Calculated properties

Zn4S3Se (space group P3m1) / HSE06@PBE / computed largest E_g near the Fermi energy: 2.709 eV / computed occupied-unoccupied gap: 2.709 eV
monoclinic HZO (space group P2_1/m, No. 11), neutral Hf-on-Zr antisite, supercell of 24 atoms / HSE06@PBE / computed largest E_g near the Fermi energy: 6.316 eV / computed occupied-unoccupied gap: 6.316 eV
hexagonal indium gallium aluminum oxide In2GaAlO6 (space group P-6m2, No. 187), neutral O vacancy (next to 3 Al), supercell of 30 atoms / HSE06@PBE / computed largest E_g near the Fermi energy: 1.877 eV / computed occupied-unoccupied gap: 0.645 eV
monoclinic silicon diselenide (space group C2/c, No. 15) / HSE06@PBE / computed largest E_g near the Fermi energy: 2.607 eV / computed occupied-unoccupied gap: 2.607 eV [measured: SiSe2 (phase not stated): band gap 2.4 eV]
tetragonal Li6O2ClBr (space group P4/mmm, No. 123), Mg substitutional on Li (site 2 of 3), 1 of 18 replaced / PBE0 / computed largest E_g near the Fermi energy: 4.085 eV / computed occupied-unoccupied gap: 1.849 eV / net magnetic moment of the simulation cell (spin only): 1 μ_B / largest on-site spin moment: 0.044 μ_B
corundum-type In2O3 (space group R-3c), Sn substituting for In, 1 in 16 / WC / computed largest E_g near the Fermi energy: 0.872 eV / computed occupied-unoccupied gap: 0.000 eV [measured: undoped In2O3 (corundum type, R-3c): band gap 3.0 eV (approximate)]
monoclinic magnesium cadmium zinc telluride Mg2CdZnTe4 (space group Cm, No. 8), neutral Te vacancy (next to 1 Cd, 2 Mg and 1 Zn), supercell of 32 atoms / AM05 / computed largest E_g near the Fermi energy: 1.254 eV / computed occupied-unoccupied gap: 1.254 eV
monoclinic yttrium scandium aluminum nitride Y2ScAlN4 (space group P2/m, No. 10) / HSE / computed largest E_g near the Fermi energy: 1.320 eV / computed occupied-unoccupied gap: 1.320 eV
wurtzite zinc selenide (space group P6_3mc, No. 186), Fe substitutional on Zn, doped with 5.56% iron and biaxially strained by +2% in the (0001) plane / HSE (remark: doubtful) / computed largest E_g near the Fermi energy: 2.147 eV [measured: undoped ZnSe (wurtzite, P63mc): band gap 2.8 eV (0 K, direct)]
rutile SnO2 (space group P42/mnm), Ga substituting for Sn, 1 in 8 / GGA-PBEsol / computed largest E_g near the Fermi energy: 1.130 eV / computed occupied-unoccupied gap: 0.000 eV [measured: SnO2 (P42/mnm): band gap 3.7 eV (n-type)]
Al6As5Sb (space group P3m1), neutral Al vacancy (site 4 of 6), 36-atom cell / GGA-PBE / computed largest E_g near the Fermi energy: 0.540 eV / computed occupied-unoccupied gap: 0.000 eV
SnGeSTe (space group R3m), Sb substituting for Sn, 1 in 7 / revPBE / computed largest E_g near the Fermi energy: 0.395 eV / computed occupied-unoccupied gap: 0.000 eV
tetragonal scandium indium nitride Sc3InN4 (space group I4/mmm, No. 139), neutral Sc-on-In antisite, supercell of 32 atoms / LDA / computed largest E_g near the Fermi energy: 0.422 eV / computed occupied-unoccupied gap: 0.422 eV
orthorhombic lead zirconium titanium oxide Pb3ZrTi2O9 (space group Pmm2, No. 25), N substitutional on O (site 3 of 6), 1 of 18 replaced / HSE (remark: doubtful) / computed largest E_g near the Fermi energy: 1.277 eV / net magnetic moment of the simulation cell (spin only): 1 μ_B / largest on-site spin moment: 0.510 μ_B
Al3AsSb2 (space group Cm), neutral As-on-Sb antisite, 30-atom cell / PBE0 / computed largest E_g near the Fermi energy: 2.532 eV / computed occupied-unoccupied gap: 2.532 eV
rhombohedral RbLuOS (space group R3m, No. 160) / HSE06+D3(BJ) / computed largest E_g near the Fermi energy: 3.114 eV / computed occupied-unoccupied gap: 3.114 eV